Calculated properties

Crystal, Space group, Theory, Result
Li4HI5, Cm, r2SCAN+rVV10, minimum hydrogen–iodine bond distance d_min 1.63 Å; minimum lithium–iodine bond distance d_min 2.72 Å
trigonal Mg2SeS, P3m1, DFT-r2SCAN, ΔE(VB1–VB2) 0.00 eV
orthorhombic intermetallic La2Ir2Sn, Immm, DFT-r2SCAN, ε_2^inter(0.5 eV) 48; ε_2^inter(0.75 eV) 29; ε_2^inter(1 eV) 25; ε_2^inter(1.25 eV) 22; ε_2^inter(1.5 eV) 27; ε_2^inter(2 eV) 14
AgBrF5, P-1, r2SCAN+rVV10 shifted to the HSE06 gap, computed blueshift of the absorption onset from the bandgap 0.07 eV; lowest photon energy with direct absorption coefficient α_dir ≥ 10 μm⁻¹ 2.54 eV; direct optical absorption coefficient α at λ = 589 nm 0.00 per μm; ideal PCE at 0.5 μm absorber thickness (direct transitions only) 11.3 %